Calculated properties

Calculations on a (10-11)-oriented surface of NiAs-type RhTe with r²SCAN+rVV10 yield a work function of 4.71 eV.
Calculations on Ga3BN4 (Cm, #8) with DFT-r2SCAN yield a formation energy of -0.56 eV/atom.
With DFT-PBEsol, we obtain for KZr2O2N (P-3m1, #164) a density of 5.61 g/cm³, an energy above competing phases of 33 meV/atom and a states at Fermi level of 0.24 per eV per atom.
With DFT-r2SCAN, we obtain for titanium gallium nitride (Ti2Ga2N) (P-3m1, #164) a density of 6.10 g/cm³, an energy above competing phases of 118 meV/atom, a cohesive energy of 4.93 eV/atom and a states at Fermi level of 0.43 per eV per atom.
With DFT-r2SCAN, we obtain for LuNiB4 (I4/mmm) a bulk modulus of 201 GPa.
With DFT-r2SCAN, we obtain for a (2-1-13)-oriented surface of CaGeO3 (R-3, #148) an ionization energy of 5.96 eV.
Calculations on a neutral vacant O site (VO) in tetragonal BaWO4 (O-rich chemical potentials) with DFT-r2SCAN yield a formation energy of 5.53 eV.
With DFT-r2SCAN, we obtain for gadolinium aluminum oxide (GdAlO3) (R-3c, #167) a density of 7.49 g/cm³, an energy above competing phases of 10 meV/atom and a cohesive energy of 6.80 eV/atom. In the lab, GdAlO3 (perovskite, Pnma) shows a density of 7.44 g/cm³ (from unit-cell volume).
With DFT-r2SCAN, we obtain for the Y-Pd-Bi compound Y3Pd12Bi (P4/mmm, #123) a volume of 17.2 Å³/atom.
With r²SCAN+rVV10, we obtain for a (001)-oriented surface of Na2SrTeI2 (P4/nmm, #129) a semilocal electron affinity of 2.53 eV and a semilocal ionisation energy of 4.70 eV.
Calculations on the Na-Pt compound NaPt (P-6m2, #187) with DFT-r2SCAN yield a net magnetic moment of 0.00 μB/atom.
With r²SCAN with the RPA's correction, we obtain for a neutral vacant Ta site (VTa) in Ta4C3N (Pm-3m, #221) an energy of a vacancy of the least electronegative element with the RPA's correction of 2.34 eV.
With DFT-r2SCAN, we obtain for La5Tl3 (I4/mcm) a volume of 33.3 Å³/atom.
Calculations on the (01-12) surface of Pb2(BF4)F3 (R-3m) with r²SCAN+rVV10 (remark: perhaps lowered by a distortion) yield a surface energy of 0.15 J/m2.
Calculations on Hf4N5H2 (P-3m1, #164) with DFT-PBEsol yield a shear modulus of 78 GPa and a Young's modulus of 189 GPa.
With DFT-r2SCAN, we obtain for a neutral vacant N site (VN) in lithium scandium hafnium nitride (Li7ScHf2N6) (P-31m, #162) (N-rich chemical potentials) a formation energy of 4.60 eV.
Calculations on thallium copper zinc sulfide (TlCuZn12S14) (R3, #146) with r²SCANh yield a calculated band gap of 1.65 eV.
Calculations on lead yttrium bismuth oxide (Pb2Y2Bi4O11) (P1, #1) with r²SCAN+U yield a formation energy of -2.00 eV/atom.
With DFT-r2SCAN, we obtain for calcium hafnium oxide (Ca2HfO4) (Pmc21, #26) an energy above competing phases of 54 meV/atom.
With DFT-r2SCAN, we obtain for strontium iridium thallium hydride (SrIrTlH6) (F-43m, #216) a formation energy of -0.41 eV/atom.
With r²SCAN+U, we obtain for cobalt oxide (CoO2) (I41/amd, #141) a net magnetic moment of 0.00 μB/atom.
With r²SCAN+rVV10, we obtain for a (-111)-oriented surface of La31YCTe23 (P1, #1) a surface energy of 0.92 J/m2.
Calculations on actinium nitride (AcN2) (P3121, #152) with DFT-r2SCAN yield a bulk modulus of 105 GPa.
Calculations on a (100)-oriented surface of Ag-Zn-Sn compound Ag14ZnSn (Amm2, #38) with DFT-r2SCAN yield an adsorption energy of H2O by r2SCAN of -0.24 eV, an adsorption energy of NH3 by r2SCAN of -0.46 eV and an adsorption energy of H2O less that of NH3 by r2SCAN of 0.23 eV.
Calculations on Ag2Al2Te3S (C2, #5) with r²SCAN+rVV10 yield a volume of 27.6 Å³/atom.
With r²SCAN+rVV10, we obtain for LiCuAl2Se4 (Pc) a volume of 22.1 Å³/atom.
Calculations on ZnInO(BO3) (Pnma, #62) with r²SCAN+rVV10 yield a formation energy of -2.10 eV/atom.
With DFT-r2SCAN, we obtain for a (221)-oriented surface of titanium tantalum osmium germanide (Ti3TaOs5Ge) (P21/m, #11) a work function of 4.73 eV.
With r²SCAN+rVV10, we obtain for a (11-1)-oriented surface of cesium copper gold sulfide (Cs2Cu3Au3S4) (Cm, #8) a surface energy of 0.31 J/m2.
With DFT-r2SCAN, we obtain for CsThHf4Zr4N10 (P-3m1) a density of 9.85 g/cm³, an energy above competing phases of 111 meV/atom, a cohesive energy of 6.87 eV/atom and a states at Fermi level of 0.20 per eV per atom.
With r²SCAN+rVV10, we obtain for Na3Sr2GaAs2Te2 (Ibam, #72) a volume of 28.8 Å³/atom.
Calculations on a neutral vacant C site (Va_{C}) in V4GaSiC2 (P-6m2, #187) with DFT-r2SCAN yield a change of the net moment by a vacancy of 0.00 μB.